Within PBE+D3(BJ), GaBP2 (P3m1) is found to have a hole effective mass (harmonic mean over directions) of 0.320 m_e.
A nanosheet of indium(II) telluride (InTe) (R3m) (2-layer slab) was studied in vdW-DF, where its hole effective mass (harmonic mean over directions) equals 1.331 m_e.
WMoTe4 (Pmmn) was studied in LDA (remark: doubtful), where its hole effective mass (harmonic mean over directions) equals 1.464 m_e.
Within r2SCAN, a nanosheet of Mo4Te3SSe4 is found to have a hole effective mass (harmonic mean over directions) of 0.643 m_e and a mixing energy relative to isostructural MoSSe and MoTeSe sheets of 6.369 meV per atom.
Ba3SrCl8 (Pm-3m) was studied in LDA, where its hole effective mass (harmonic mean over directions) equals 1.003 m_e, its arithmetic mean of the Voigt and Reuss shear moduli equals 14.61 GPa, its isotropic Young's modulus in the Voigt–Reuss–Hill (VRH) scheme equals 39.31 GPa, its highest phonon frequency at q = 0 for the cell used in the calculation equals 207.5 1/cm, its mixing enthalpy with respect to Fm-3m SrCl2 and Fm-3m BaCl2 equals 5.194 meV per atom and its νH equals 0.345.
titanium orthosilicate (TiSiO4) (Pmc21) was studied in WC (remark: doubtful), where its hole effective mass (harmonic mean over directions) equals 1.687 m_e.
Ga4Lu3InO12 (R3) was studied in PBEsol (remark: doubtful), where its hole effective mass (harmonic mean over directions) equals 2.860 m_e.
NaBaSrO6Cl (F-43m) was studied in PBE (remark: doubtful), where its hole effective mass (harmonic mean over directions) equals 1.816 m_e.